DFT results

MgCdS2 in R3m, at 300 K; DFT-r2SCAN; phonon frequency below which 50% of the heat is carried for a grain size of 100 nm: 83 cm-1; phonon frequency below which 90% of the heat is carried for a grain size of 100 nm: 154 cm-1